Calculated properties

B2 ZrRu (Pm-3m, no. 221)
functional: DFT-r2SCAN
bare conduction-electron plasma energy E_p: 4.79 eV
lowest plasmon excitation energy: 11.54 eV
solar absorptance α_s (opaque): 45 %
daylight transmittance of a 10 nm film: 22 %
mean imaginary part of the interband dielectric function from 800 to 2500 nm: 29